Calculated properties

Task: estimate the PBEsol result for intermetallic NiBe4Zn (F-43m, #216).
Answer: bulk resistivity at room temperature 10.7 μΩ·cm

Task: estimate the rev-vdW-DF2 result for Sb6Te13 (R-3m, #166).
Answer: ρ 6.50 g/cm³, E_hull (compound itself excluded from the hull) 40 meV per atom and N(E_F) 0.70 per eV per atom

Q: What does r2SCAN, on the structure from HSEsol, of the electrons alone, at long wavelengths give for potassium copper tin telluride (KCuSn2Te3) (P6_3mc, #186)?
A: The index of refraction computed with r²SCAN is 3.768 and the birefringence Δn (r2SCAN) is 1.361.

Q: What does DD-r2SCANH with spin-orbit coupling give for MgBeSn2P4 (I-4)?
A: The calculated bandgap is 1.95 eV.

Task: estimate the r²SCAN result for intermetallic TiRe2Al (Fm-3m, #225).
Answer: bulk elastic modulus 237 GPa

Q: What does r2SCAN+rVV10 give for Sc2CO (R-3m, #166)?
A: The ρ is 4.12 g/cm³, the E_hull (compound itself excluded from the hull) is 22 meV per atom, the cohesion energy is 6.92 eV per atom and the N(E_F) is 0.03 per eV per atom.

Task: estimate the HSE06 result for MgGe4Se5 (R3m).
Answer: calculated min. direct gap 0.64 eV

Q: What does r2SCANh give for Li3Sm3Te2O12 (Ia-3d, #230) (remark: 4f levels left out)?
A: The calculated bandgap is 5.24 eV.

Q: What does r²SCAN give for Zn2TiGeN4 (Pc)?
A: The magnetization M is 0.00 μ_B/atom.

Q: What does r²SCAN give for sodium iridium boride (Na3IrB) (P4/nmm, #129)?
A: The width of the energy window where the principal components of Re ε differ in sign is 0.00 eV, the C* (CIE L*C*h) is 16, the CIE 1976 lightness (L*) is 84, the a* is -3, the CIELAB b* is 16 and the smallest eigenvalue of the plasma frequency tensor is 2.80 eV.

Q: What does r²SCAN give for scandium titanium boride (ScTi2B6) (R-3m, #166)?
A: The calculated bandgap is 0.00 eV.

Task: estimate the r2SCAN+rVV10 result for ordered In0.2Al0.8N(530) surface (Cmc2_1, #36).
Answer: surface energy per unit area 2.43 J/m2